Computed values

O vacancy near the monoclinic-HfO2(001)/amorphous-SiO2 interface, defect depth 0.8 Å from interface 2, host m-HfO2 | hybrid DFT (HSE06) (remark: one site in one model; a metastable level; the defect moves or rebonds away from this site; this method missed its lab check) | transition level above valence band of monoclinic HfO2 (+2/+1): 4.54 eV | transition level above valence band of monoclinic HfO2 (+1/0): 4.25 eV